DFT results

InGa3AsPSb2 [Cm], (010) surface, 6.3 Å film / MACE-MPA-0 (machine-learned potential) / γ_surf 0.45 J m-2
BaLu2Zr [P-6m2], (11-20)-oriented surface, 3.5 Å film / PET-OMAD-S (machine-learned potential) / γ_surf 0.93 J m-2
AsGa2InP2 [Cm], (010)-oriented surface, 6.0 Å film / HSE06@PBE / calculated band gap Eg 1.13 eV
In2GaAsSb2 [Pmn21], neutral In-on-Ga antisite, 24-atom cell / DFT-PBEsol / average nearest-neighbor outward relaxation at the defect site 0.129 Å / largest displacement magnitude among host-lattice atoms 0.135 Å
chalcopyrite ZnGeAs2 [I-42d], neutral Ge vacancy, 32-atom cell, from the pure elements / DFT-PBEsol / E_f 2.89 eV
FeNiPd [Imm2], (010)-oriented surface, 8.8 Å film / BLYP (remark: doubtful: it includes the strain energy of another functional's geometry) / γ_surf 1.62 J m-2
Au2KRb [Fm-3m], (110)-oriented surface, 14.5 Å film / DFT-HSE06 / calculated Eg^dir 0.759 eV
ferroelectric orthorhombic zirconia, (100)-oriented surface, 5.3 Å film / PW91 / calculated band gap Eg 3.82 eV; vs lab value: ZrO2 (phase not stated): band gap = 5.8 eV (gate oxide)
scandium nitride, (001)-oriented slab, about 14 Å thick, with Ti for the outermost Sc / DFT-PBEsol / E_vac − EF 3.20 eV
BaGe2Zr [Pmn21], (100)-oriented surface, 5.8 Å film / DFT (LDA) / E_vac − EF 3.19 eV
Cu3In2O6Sc [C2/m] / MACE-MPA-0+D3(BJ) (machine-learned potential) / heat of formation -1.66 eV atom⁻¹
diamond (carbon), (110)-oriented surface, 5.0 Å film, hydrogen-capped / DFT-PBEsol / EA 1.13 eV
niobium nitride [I41md], substitutional Ge on the N site, 5.56% Ge / DFT (LDA) / lattice parameter along the a axis 2.901 Å / c lattice constant 10.31 Å / average distance from the dopant site to its 6 nearest neighbors 2.373 Å / relative change in mean atomic volume 3.269 %
C2SiTi [R3m], neutral vacancy on the Ti sublattice, 28-atom cell, from the pure elements / DFT-r2SCAN (remark: doubtful: it includes the strain energy of another functional's geometry) / E_f 7.82 eV
Al2GaLi3O6 [C2/m] / DFT-PBE / ρ_calc 3.881 g/cm^3 / average nearest-neighbor distance 1.983 Å / lattice parameter along the a axis 4.967 Å / lattice parameter b 8.602 Å / c lattice constant 5.094 Å / interaxial angle β in the conventional cell 109.0 deg
Ga2Al3P5 [Cm], Sn substituting for Ga, 1 in 6 / PBEsol+D3(BJ) / calculated maximum bandgap in the neighbourhood of the Fermi energy 1.399 eV / calculated energy of the lowest unoccupied state relative to the highest occupied state 0.000 eV